Simulation summary

amorphous InGaZnO4, In atom (bonded to 5 O and 1 H; to 6 O without the defect; 2.25 Å from the defect) at an O vacancy holding one H (charge -1; as H on metal; the missing O was bonded to 3 In and 1 Ga; nearest metals Ga at 1.5 Å, Zn at 1.9 Å, Ga at 2.2 Å, Zn at 3.2 Å and Ga at 3.3 Å) by LAK on r²SCAN geometries (remark: such values missed their lab check, which had only other elements; a learned potential made the glass; metals trap two of the electrons, and in HSE06 such forms are almost never as stable as charge +1) => quadrupole coupling constant C_Q of ¹¹⁵In 84 MHz